First-principles data

compound, system, method, remark, site spin magnetisation (Voronoi-cell integration) [electrons]
4H-silicon carbide, "(Ti_Si–Oᵢ) defect complex, 4H polytype, charge -1, spin 1/2, on the quasi-cubic site of Si, about Cs symmetry, nucleus: Si with 4 C at 1.84 to 1.92 Å, 2.96 Å from the atom with the most spin", PBEsol on HSE06 geometries, this charge is never the stable one; sensitive to the k-mesh, 0.055